According to SCAN+rVV10, ordered Ta₀.₅Nb₀.₅P₂ (P-1) (remark: doubtful: it includes the strain energy of another functional's geometry) has a mixing energy relative to NbP₂ and TaP₂ in the C2/m structure of -0.664 meV per atom.